| Compound | Case | Method | Remark | Length of the shortest aluminum–aluminum bond [Å] | Maximum Al–Al bond length [Å] | Surface–adsorbate Al–O bond length [Å] |
|---|---|---|---|---|---|---|
| adsorbate-free Al (111) facet | surface Al atom (bonded to 8 Al, and to O of the adsorbate; 0.2 Å above the adsorbate-free surface's top heavy atom) beside the adsorbed product of the step MoO2Cl2 → MoO2Cl* + Cl*, areal coverage of 0.91 per square nanometer | r2SCAN+rVV10 | not fully relaxed in its magnetic state; the product may have lower forms | 2.77 | 3.02 | 1.81 |